Calculations on CuCdGaS$_3$ in Cm (T = 600 K) with r²SCAN yield a κ$_{ph}$ ∥ a of 2.5 W/(m K), a phonon thermal conductivity along b of 3.1 W/(m K) and a c-axis lattice thermal conductivity of 2.4 W/(m K).
Calculations on Hg$_4$SeS$_3$ in Pmn2$_1$ with r²SCAN + SOC (remark: The undoped crystal's own electrons and holes change the coefficient by 10 μV/K or more up to 10¹⁹ per cm³ at 300 K, up to 10²⁰ at 600 K and up to 10²⁰ at 900 K, and the second set's often at heavier doping and lower temperature too. Those values, of which some even have their sign reversed, hang on the overlap, and on giving electrons and holes the same relaxation time. r2SCAN can close a real gap) yield an intrinsic a-axis conductivity normalised by the relaxation time τ at 300 K of 0.94 ×10¹⁸ per Ω m s, an intrinsic a-axis conductivity normalised by the relaxation time τ at 600 K of 2.1 ×10¹⁸ per Ω m s, an intrinsic a-axis conductivity normalised by the relaxation time τ at 900 K of 3.5 ×10¹⁸ per Ω m s, a relaxation-time-normalized electrical conductivity of the undoped crystal parallel to the b axis at 300 K of 0.89 ×10¹⁸ per Ω m s, a relaxation-time-normalized electrical conductivity of the undoped crystal parallel to the b axis at 600 K of 2.0 ×10¹⁸ per Ω m s and a relaxation-time-normalized electrical conductivity of the undoped crystal parallel to the b axis at 900 K of 3.5 ×10¹⁸ per Ω m s.
Calculations on CuGaSiSe$_4$ in I$\bar{4}$ with r²SCAN yield an elastic constant C$_{11}$ of 69.3 GPa, an elastic constant C$_{12}$ of 23.3 GPa, an elastic constant C$_{13}$ of 38.9 GPa, an elastic constant C$_{33}$ of 70.5 GPa, an elastic constant C$_{44}$ of 40.3 GPa and an elastic constant C$_{66}$ of 30.5 GPa.
Calculations on free holes in SrGa$_2$Te$_4$ in Cccm with r²SCAN + SOC (remark: The undoped crystal's own electrons and holes change the coefficient by 10 μV/K or more up to 10¹⁸ per cm³ at 600 K and up to 10¹⁹ at 900 K, and the second set's often at heavier doping and lower temperature too. Those values, of which some even have their sign reversed, hang on the gap, and on giving electrons and holes the same relaxation time. r2SCAN usually makes a gap too narrow. HSE06 gives these bands a gap of 0.85 eV) yield a thermopower at 900 K for a doping level of 1e+18 cm⁻³ of -93 uV/K, a thermopower at 900 K for a doping level of 1e+19 cm⁻³ of 355 uV/K, a thermopower at 900 K for a doping level of 1e+20 cm⁻³ of 278 uV/K and a thermopower at 900 K for a doping level of 1e+21 cm⁻³ of 112 uV/K.